GLLB-SC run on PbMgSeTe [P6₃mc, hexagonal] finished: harmonic mean of the directional hole effective masses = 0.612 m_e
PBEsol run on W₂B [I4/mcm, tetragonal] finished: heat of formation = -0.3 eV atom⁻¹ [experimental value: formation enthalpy -87 kJ/mol (single crystal)]
PET-OMAD-S (machine-learned potential) run on PdAu2Se [Cmcm] finished: cell volume per atom = 18 A^3/atom
PBEsol run on ZnPd₃ [P6₃/mmc, hexagonal] finished: length of lattice vector a = 5.451 Å, c-axis lattice parameter = 4.432 Å, D_calc = 11.20 g/cm^3, average nearest-neighbor distance ⟨d_NN⟩ = 2.706 Å, mean separation ⟨d⟩ between zinc and its 12 closest neighbors = 2.718 Å
MS-B86bl run on HfBiSb [Pma2, orthorhombic], m/n superlattice, m = 2, n = 2 finished: heat of formation = -0.2 eV atom⁻¹
PBEsol run on Pd₃In [Pm3̄m, cubic] finished: cell volume per atom = 16 A^3/atom
r2SCAN+rVV10 run on YGaSi₂ [P4/mmm, tetragonal] (remark: doubtful: it includes the strain energy of another functional's geometry) finished: heat of formation = -0.3 eV atom⁻¹
LDA run on Pt₂Co [I4/mmm, tetragonal] finished: heat of formation = -0.1 eV atom⁻¹
mBJ run on CaIrO3-type MgGeO₃ finished: electron effective mass = 0.37 m_e
r2SCAN run on CsCl-type RhIn [Pm3̄m, cubic] finished: heat of formation = -0.5 eV atom⁻¹
PBEsol run on Fe₂Pd₄CuAg [P4/mmm, tetragonal], m/n superlattice, m = 1, n = 1 finished: calculated bandgap energy = 0.0 eV
SCAN+rVV10 run on Zr₂C [P3̄m1, trigonal] finished: heat of formation = -0.7 eV atom⁻¹
r2SCAN run on CoPdGe₂ [Pmc2₁, orthorhombic], m/n superlattice, m = 1, n = 1 finished: cell volume per atom = 14 A^3/atom
r2SCAN run on SrC₂ [C2/m, monoclinic] finished: heat of formation = -0.2 eV atom⁻¹ [experimental value: SrC2 (tetragonal, I4/mmm): formation enthalpy -84.5 kJ/mol, or -0.292 eV/atom (298 K)]
LDA run on Sc3InSe3S3 [R3], 1 + 1 superlattice (remark: doubtful: it includes the strain energy of another functional's geometry) finished: heat of formation = -1.5 eV atom⁻¹
PBEsol+DMFT run on La2VWN4 [Pmma], 2 + 2 superlattice finished: largest paramagnetic-state d-shell local moment at long times = 0.316 μ_B, instantaneous d-shell moment (maximum over sites) = 1.723 μ_B, quasi-particle mass in units of the bare band mass = 1.226
PBEsol run on Sc₂AsBi [R3̄m, rhombohedral] finished: average DOS within approximately ±0.4 eV of the Fermi level = 0.316 states/eV per atom
LDA run on Ti₃Nb [Pmmn, orthorhombic] finished: calculated bandgap energy = 0.0 eV [experimental value: Ti3Nb (phase not stated): band gap 0 eV (a metal, no gap)]
PBEsol run on LiAuP2 [Cc] finished: cell volume per atom = 17 A^3/atom
GFN1-xTB (tight binding) run on AgCu₂I₂Br₂ [P4̄2m, tetragonal], m/n superlattice, m = 2, n = 2 finished: average DOS within approximately ±0.4 eV of the Fermi level = 1.871 states/eV per atom
PET-OMat-S (machine-learned potential) run on Ni₂BC [C2/m, monoclinic], m/n superlattice, m = 2, n = 2 finished: heat of formation = 0.2 eV atom⁻¹
HSE06 run on GdVO4 [I41/amd] finished: electron effective mass = 1.02 m_e
SevenNet-l3i5 (machine-learned potential) run on Ag₅Sn [Cmmm, orthorhombic] finished: elastic Debye temperature θ_D = 144.3 K
rev-vdW-DF2 run on ordered Sn₀.₅Ge₀.₅Te, isolated sheet, 180°-twisted bilayer with Sn directly above non-interfacial Te finished: interlayer binding energy of the bilayer = 0.384 J/m²
LDA run on Po₃Bi₂, isolated sheet, bilayer, 180° twist, Po on top of Po finished: valence band maximum below the vacuum level = 4.8 eV
PET-MAD-S 1.6 (machine-learned potential) run on Ba₂Cu₂BiAs [P3̄m1, trigonal], m/n superlattice, m = 2, n = 2 finished: heat of formation = -0.8 eV atom⁻¹
rSCAN run on LaYAl₂O₆ [P4/mmm, tetragonal], m/n superlattice, m = 1, n = 1 finished: median optical transition energy = 9.404 eV
AM05 run on LiHg₂InSe₂S₂ [C2, monoclinic], m/n superlattice, m = 1, n = 1 (remark: doubtful: it includes the strain energy of another functional's geometry) finished: heat of formation = -0.6 eV atom⁻¹
HSE06 run on LiMgIr₄Sn₄ [Pmm2, orthorhombic], m/n superlattice, m = 1, n = 1 finished: average DOS within approximately ±0.4 eV of the Fermi level = 0.314 states/eV per atom
HISS run on V₅Ru [Cmmm, orthorhombic] finished: average DOS within approximately ±0.4 eV of the Fermi level = 0.601 states/eV per atom
HSE06 run on CoNiIr₄Si₄ [P3̄m1, trigonal], m/n superlattice, m = 2, n = 2 finished: average DOS within approximately ±0.4 eV of the Fermi level = 0.249 states/eV per atom
PBEsol run on PtAg3 [Pm-3m] finished: average DOS within approximately ±0.4 eV of the Fermi level = 0.324 states/eV per atom